First-principles data

HSE06 predicts that rhombohedral ScZnGa2 [R-3m, No. 166] has a D(E) averaged from about 0.2 eV below to about 0.2 eV above EF of 0.274 states/eV per atom and an average Fermi velocity of 7.235 10⁵ m/s.

LDA gives rhombohedral Mo2CGe [R3m, No. 160] (constrained to the V2CGe lattice) a D(E) averaged from about 0.2 eV below to about 0.2 eV above EF of 0.538 states/eV per atom and an average Fermi velocity of 4.984 10⁵ m/s.